DFT results

Compound, Symmetry, Case, Theory, Remark, Total magnetic moment per cell [Bohr magnetons]
potassium bismuth disulfide, P-3m1, "neutral V_{Bi}, 36 atoms/cell", DFT-HSE06, doubtful, 3
Mn2Cr3FeO8, R-3m, "neutral V_{Mn}, 28 atoms/cell", vdW-DF-cx, "doubtful: the run may have ended in a false, metastable or unconverged electronic or spin state", 8.934